r²SCAN+rVV10 predicts that KGdMgSe3 [Cmcm] has an electron DOS mass mde of 15 m_0, an effective density of states for electrons at T = 300 K of 1.5e+21 per cm³, a separation between the lowest conduction band and the next one of the same spin of 0.00 eV, a hole effective mass of 1.8 m_0, a hole density-of-states effective mass of 4.5 m_0 and a NV (300 K) of 2.4e+20 per cm³. HSE predicts that SrMnTeO6 [P312, no. 149] has a theoretical energy gap of 4.2 eV. r²SCAN+U+rVV10 gives MnVCl6 [P1, no. 1] a main component Vzz of the EFG tensor at Mn of -2.61 ×10²¹ V/m², an electric field gradient asymmetry η at the manganese nucleus of 0.08, a Mn quadrupolar coupling constant CQ (absolute value) of 20.8 MHz, a Mn NQR frequency ν_NQR (highest line) of 6.24 MHz, a main component Vzz of the EFG tensor at V of -7.84 ×10²¹ V/m² and an electric field gradient asymmetry η at the vanadium nucleus of 0.13. HSE predicts that tantalum dioxybromide [Cmcm, no. 63] has a theoretical energy gap of 2.8 eV. r²SCAN predicts that Y4MgZn5 [P4/mmm] has an Im ε_inter at ħω = 3 eV of 13 and an Im ε_inter at ħω = 5 eV of 5.0. r²SCAN+U gives K3SrNi2F9 [P-3m1, no. 164] an effective mass of electrons in the (001) plane of 16 m_0. r²SCAN+rVV10 gives TiPtBi [R-3m, no. 166] a main component Vzz of the EFG tensor at Ti of 3.64 ×10²¹ V/m², an electric field gradient asymmetry η at the titanium nucleus of 0.00, a Ti quadrupolar coupling constant CQ (absolute value) of 21.7 MHz, a Ti NQR frequency ν_NQR (highest line) of 4.65 MHz, a main component Vzz of the EFG tensor at Bi of 12.1 ×10²¹ V/m² and an electric field gradient asymmetry η at the bismuth nucleus of 0.00. r²SCAN predicts that CoPd3Zn4 [P4/mmm] has a maximum ρλ over the transport axes of 27.0 ×10⁻¹⁶ Ω m². r²SCAN+rVV10 gives CsInO [Cmce, no. 64] a D(EF) of 0.019 per eV per atom. r²SCAN predicts that Zr2Rh5AlB2 [P4/mbm, no. 127] has a D(EF) of 0.36 per eV per atom. r²SCAN gives Ca3Cm2Sb3O14 [P-1, no. 2] a DFT+SOC formation energy of -2.591 eV/atom and a DOS at EF with SOC of 0.14 per eV per atom. r²SCAN predicts that ScNiPdIn [F-43m, no. 216] has a D(EF) of 0.53 per eV per atom. r²SCAN predicts that CaLaRh2As2 [Imm2] has a Ca-3d N(EF) per eV per Ca atom of 0.23, a La-5d N(EF) per eV per La atom of 0.43, a La-4f N(EF) per eV per La atom of 0.088, a Rh-4d N(EF) per eV per Rh atom of 0.69, an As-4s N(EF) per eV per As atom of 0.026 and an As-4p N(EF) per eV per As atom of 0.47. r²SCAN gives BaCaPt10 [Pmmm] an average Bader volume of Ba of 22.1 Å³, an average Bader volume of Ca of 13.3 Å³ and an average Bader volume of Pt of 19.0 Å³. r²SCAN+U predicts that SrFeO2Cl [C2/m, no. 12] has a valence-band separation Ev1 − Ev2 within the VBM spin channel of 0.37 eV. r²SCAN+U predicts that KNaPuCl6 [P-31c, no. 163] has an E_VBM − E_VBM(opposite spin) of 0.41 eV and a conduction band edge splitting ΔEc between spin channels of 1.06 eV. r²SCAN gives LaMgAuZn [F-43m, no. 216] a La 5d PDOS per atom integrated over occupied states of 3.2, a centroid of the occupied La 5d PDOS (EF = 0) of -2.01 eV, a La 4f PDOS per atom integrated over occupied states of 0.2, a centroid of the occupied La 4f PDOS (EF = 0) of -1.97 eV, an Au 5d PDOS per atom integrated over occupied states of 9.6 and a centroid of the occupied Au 5d PDOS (EF = 0) of -4.62 eV. r²SCAN gives SrLaGa4 [Immm] a R at λ = 450 nm of 47 %, a R at λ = 550 nm of 40 %, a R at λ = 633 nm of 45 % and a R at λ = 650 nm of 47 %. r²SCAN gives Y4ON3 [Pm-3m, no. 221] a first-neighbor distance r(Y–N) of 2.43 Å and a first-neighbor distance r(Y–O) of 2.43 Å. r²SCAN gives La5IrAg2 [Pbam, no. 55] an Im ε_inter at ħω = 3 eV of 9.1 and an Im ε_inter at ħω = 5 eV of 6.1. r²SCAN predicts that LaInAl3 [Imma, no. 74] has a R at λ = 450 nm of 68 %, a R at λ = 550 nm of 70 %, a R at λ = 633 nm of 70 % and a R at λ = 650 nm of 70 %. r²SCAN gives Cu2AuZn [P4/mmm, no. 123] a first-neighbor distance r(Cu–Au) of 2.67 Å and a first-neighbor distance r(Cu–Zn) of 2.67 Å. r²SCAN+rVV10 gives Rb6LuS4 [P63mc, no. 186] a D(EF) of 0.11 per eV per atom. r²SCAN predicts that EuZn2 [Imma, no. 74] has a Eu-5d N(EF) per eV per Eu atom of 0.89, a Eu-4f N(EF) per eV per Eu atom of 0.50 and a Zn-3d N(EF) per eV per Zn atom of 0.007. r²SCAN+U predicts that NiGa2MoO6 [C2/c] has a Curie–Weiss temperature of -22 K. r²SCAN gives PtCu2Zn3 [P-3m1] a ΔEf of -0.3 eV/atom. r²SCAN gives ScZrSe2 [Imm2] a theoretical energy gap of 0.0 eV. r²SCAN predicts that LaYIr4Si4 [P4/mmm, no. 123] has an ωp of 4.00 eV, a Fermi velocity vF (rms) of 5.62 ×10⁵ m/s, a ρ·λ of 19.9 ×10⁻¹⁶ Ω m², a minimum plasma frequency of 3.51 eV, a maximum Drude plasma frequency of 4.82 eV and a resistivity × MFP along the best axis of 15.7 ×10⁻¹⁶ Ω m². r²SCAN+U predicts that Sr4CoRe2O12 [R-3m, no. 166] has a density of 6.80 g cm⁻³. HSE predicts that Na4Rh3TcS8 [R-3m, no. 166] has a theoretical energy gap of 0.9 eV. r²SCAN shifted to the HSE06 gap predicts that K3PbIrO6 [R-3c, no. 167] has a refractive index at 589 nm (E ⊥ c) of 2.39 and a refractive index along the c axis at 589 nm of 7.06. r²SCAN predicts that MgSc8S4 [I4/m, no. 87] has an Im ε_inter at ħω = 3 eV of 7.7 and an Im ε_inter at ħω = 5 eV of 5.6.